DFT results

tetragonal W2Al3 (I4/mmm) by DFT (LDA) → electronic density of states near the Fermi level (within about 0.2 eV) 0.466 states/eV per atom, arithmetic mean of the Voigt and Reuss shear moduli 69.16 GPa, isotropic Young's modulus in the Voigt–Reuss–Hill (VRH) scheme 183.1 GPa, elastic tensor component C11 203.1 GPa, elastic tensor component C12 174.8 GPa, elastic tensor component C13 126.3 GPa